Compound & Case & Method & Remark & Result \\
\hline
amorphous mixed oxide of indium, gallium and zinc in the atomic proportions 1:2:1 & O atom (neighbours In at 2.11 Å (which has 5 O), Zn at 2.13 Å (5 O), In at 2.16 Å (5 O), In at 2.23 Å (6 O); 3.18 Å from the defect) at an O vacancy holding one H (charge 0; as H on metal; the missing O was bonded to 1 In, 2 Ga and 1 Zn; nearest metals Ga at 1.8 Å, In at 1.9 Å, Zn at 2.6 Å, Ga at 2.6 Å and In at 3.6 Å) & LAK on r²SCAN geometries & a learned potential made the glass; this form is never the stable one in HSE06 & site-projected s spin magnetisation (PAW sphere) 0.003 electrons; p-electron spin moment of the atom within its PAW sphere 0.053 electrons \\
amorphous InGaZnO4 & H atom (neighbours Zn at 1.82 Å (which has 3 O), In at 1.88 Å (3 O); nearest O at 2.48 and 2.75 Å) at an O vacancy with one H 2.7 Å away (charge 0; as H on metal; the missing O was bonded to 1 In, 1 Ga and 1 Zn; the metals nearest to the vacant site are In at 2.0 Å, Zn at 2.1 Å, Zn at 2.3 Å, Zn at 3.1 Å and In at 3.2 Å) & LAK on r²SCAN geometries & a learned potential made the glass; the structure isn't a minimum in HSE06; it may ionize in a larger cell; this form is never the stable one in HSE06 & site-projected s spin magnetisation (PAW sphere) 0.040 electrons \\